{"compound": "Ag2SiTe3", "space_group": "Cmc2_1, No. 36", "method": "r2SCAN+rVV10", "formation energy [eV per atom]": -0.06}
{"compound": "Ba3CrO6", "space_group": "Cmc2_1, No. 36", "method": "r²SCAN", "formation energy [eV per atom]": -2.64}